- ordered CdTe0.75S0.25 (Pmn2_1), gap: G0W0, wavelength: 248, period: 100, width: 30, height: 150: Meep, on r²SCAN+rVV10 with the gap of G₀W₀@r²SCAN WGP extinction ratio at 248 nm 43.3 dB, wire-grid polarizer transmittance at 248 nm 41 %
- Y3GeN2 (P63/mmc): Meep, on r²SCAN WGP extinction ratio at 248 nm 23.6 dB, wire-grid polarizer transmittance at 248 nm 47 %
- Cu3Ge5K2O14 (P-1): Meep, on r²SCAN+U with the gap of HSE06 WGP extinction ratio at 248 nm 2.6 dB, wire-grid polarizer transmittance at 248 nm 88 %
- 10H-CSi (P3m1): Meep, on r²SCAN with the gap of HSE06 WGP extinction ratio at 248 nm 3.2 dB, wire-grid polarizer transmittance at 248 nm 88 %
- Ca2MnO4 (I4/mmm), gap: own, wavelength: 248, period: 100, width: 30, height: 150: Meep, on r²SCAN with the gap of VASP's r²SCAN WGP extinction ratio at 248 nm 11.6 dB, wire-grid polarizer transmittance at 248 nm 59 %
- Cu6Mn9O20 (Cm): Meep, on r²SCAN+U with the gap of HSE06 WGP extinction ratio at 248 nm 21.2 dB, wire-grid polarizer transmittance at 248 nm 47 %
- 1T-Se2Ti (P-3m1): Meep, on r²SCAN+D4 WGP extinction ratio at 248 nm 25.6 dB, wire-grid polarizer transmittance at 248 nm 46 %
- BaPbZn (P6_3/mmc): Meep, on r²SCAN+rVV10 WGP extinction ratio at 248 nm 23.5 dB, wire-grid polarizer transmittance at 248 nm 45 %